First-principles data

## orthorhombic TaWB2 (Amm2, no. 38)
Ziman's formula (on r2SCAN's electron-phonon coupling, with PBEsol's spin-orbit correction) results
rise of the phonon-limited resistivity with temperature at 300 K: 0.420 % per K

## ThSi2 (P6/mmm)
Ziman's formula (on r2SCAN's electron-phonon coupling, with PBEsol's spin-orbit correction) results
rise of the phonon-limited resistivity with temperature at 300 K: 0.391 % per K

## orthorhombic HfTa3Ga2 (Fmm2, no. 42)
Ziman's formula (on r2SCAN's electron-phonon coupling, with PBEsol's spin-orbit correction) results
rise of the phonon-limited resistivity with temperature at 300 K: 0.351 % per K

## cubic ScHfTi6N8 (Fm-3m, no. 225), spin-orbit: if heavy
Ziman's formula (on r2SCAN's electron-phonon coupling, with PBEsol's spin-orbit correction) results
rise of the phonon-limited resistivity with temperature at 300 K: 0.421 % per K

## hexagonal Zr5GeSb3 (P63/mcm, no. 193)
Ziman's formula (on r2SCAN's electron-phonon coupling, with PBEsol's spin-orbit correction) results
rise of the phonon-limited resistivity with temperature at 300 K: 0.361 % per K

## hexagonal Ti5GaSb3 (P63/mcm, no. 193)
Ziman's formula (on r2SCAN's electron-phonon coupling, with PBEsol's spin-orbit correction) results
rise of the phonon-limited resistivity with temperature at 300 K: 0.375 % per K

## tetragonal Ni5Cu2Sb (I4/mmm, no. 139)
Ziman's formula (on r2SCAN's electron-phonon coupling, with PBEsol's spin-orbit correction) results
rise of the phonon-limited resistivity with temperature at 300 K: 0.367 % per K

## trigonal Sc3IrAg2 (P-3m1, no. 164), spin-orbit: if heavy
Ziman's formula (on r2SCAN's electron-phonon coupling, with PBEsol's spin-orbit correction) results
rise of the phonon-limited resistivity with temperature at 300 K: 0.354 % per K

## trigonal Sc3MgIr2 (P-3m1, no. 164), spin-orbit: if heavy
Ziman's formula (on r2SCAN's electron-phonon coupling, with PBEsol's spin-orbit correction) results
rise of the phonon-limited resistivity with temperature at 300 K: 0.378 % per K